HSE run on BaYLiS3 in P21/m finished: mean atomic volume = 24.6 Å³ per atom